Simulation summary

According to CHGNet 0.3.0 (machine-learned potential), ordered AlP$_{0.5}$Sb$_{0.5}$ [P3m1] (uniaxially strained by -3% along [11-20]) has a V/N of 24 Å³/atom.
According to PBE, Ru$_{2}$CTe [Pmn2$_{1}$] (biaxially strained by +0.8% in the (001) plane) has a d$_{max}$ from Te to its first coordination shell of 3.068 Å and a strain perpendicular to the (001) plane of -1.056 %.
At the r2SCAN level, Nb3MoCo8 [P-4m2] (at 12 GPa) (remark: doubtful: a missing or small moment may come from starting with too little spin, or none) shows a V/N of 12 Å³/atom.
At the PBE level, intermetallic FeCoNi [I4mm] (under 4 GPa) shows an electronic density of states at the Fermi level N(E$_{F}$) of 1.245 states/eV per atom, an average v$_{F}$ of 2.433 10⁵ m/s, a spin polarisation in the vicinity of the Fermi level of -71.88 % and a largest local magnetic moment (spin contribution) of 2.570 μ_B.
At the PBEsol level, ZnS [P63/mmc] shows a ΔE$_{f}$ of -0.5 eV per atom. When ZnS (F-43m) is measured, the formation enthalpy is -205.98 kJ/mol, or -1.0674 eV/atom (298 K, more stable of two crystalline forms).
At the MACE-MPA-0 (machine-learned potential) level, the indium gallium zinc oxide InGaZnO$_{4}$ [R3m] (uniaxially strained by +1% along [11-20]) shows an E$_{strained}$ − E$_{unstrained}$ of 0.527 meV per atom and a σ (uniaxial, tension positive) of 1.383 GPa.
At the PBEsol+D3(BJ) level, rock-salt KI shows a low-frequency dielectric constant of 5. When it is measured, the static permittivity is 5.1 (table mostly at 300 K).
According to PBEsol, MgGa5 [P-6m2] has a calculated band gap of 0.0 eV.
At the PBE level, NbSi$_{6}$C$_{7}$ [R3m] shows a calculated band gap of 0.0 eV.
According to PBEsol, HgCd$_{2}$S$_{2}$Se [P3m1] (-2.4% (0001) biaxial strain, out-of-plane dimension fixed) has an average nearest-neighbour interatomic distance of 2.504 Å, a smallest first-neighbour distance of sulfur of 2.474 Å and a d$_{max}$ from S to its first coordination shell of 2.519 Å.
According to r2SCAN, the ruthenium cobalt silicide RuCo$_{4}$Si$_{10}$ [Immm] (biaxially strained by +1.5% in the (001) plane) has an average DOS within approximately ±0.4 eV of the Fermi level of 0.390 states/eV per atom.
At the PBE level, the lead zirconium oxide PbZrO$_{3}$ [Amm2] (uniaxially strained by +1% along [010]) shows a CBM effective mass of 0.36 m0.